Formula	Symmetry	Method	Result
Ca₂ScAlS₅	Cmc2₁, No. 36	r²SCAN	electron effective mass me* along the a direction 0.36 m0; conduction-band effective mass along c 0.74 m0; electron effective mass along the b axis 2.3 m0
Cd2GeI6	R-3m	r²SCAN+rVV10	average Bader volume of Cd 18.5 Å³; average Bader volume of Ge 19.3 Å³; average Bader volume of I 44.2 Å³
Sr10Ge6F	I-42m	r²SCAN	11 component of the elastic stiffness tensor in Voigt notation 68.6 GPa; 12 component of the elastic stiffness tensor in Voigt notation 15.9 GPa; 13 component of the elastic stiffness tensor in Voigt notation 23.8 GPa; 33 component of the elastic stiffness tensor in Voigt notation 51.3 GPa; 44 component of the elastic stiffness tensor in Voigt notation 27.2 GPa; 66 component of the elastic stiffness tensor in Voigt notation 28.1 GPa
Cs₂SrP₂O₆	R3̄m, No. 166	r²SCAN	size of the O NMR quadrupolar coupling CQ 4.75 MHz; highest O NQR frequency 1.41 MHz
CaAg4Al2	I4/mmm	r²SCAN	product of resistivity and electron mean free path along the least favourable axis 18.9 ×10⁻¹⁶ Ω m²
HfZr3Ni2	Fmm2	r²SCAN	hyperbolic bandwidth 0.00 eV; avg. Im ε_inter for λ from 800 to 2500 nm 65
Hf₈CN₄	R3̄m, No. 166	r²SCAN	modulus of elasticity in shear 104 GPa; Young's modulus E 267 GPa; Poisson's ratio ν 0.28; calculated density 13.3 g/cm3; bulk modulus 205 GPa; AU 0.43
BaSbP	P2₁/m, No. 11	r²SCAN+rVV10	volume per atom 30 Å3/atom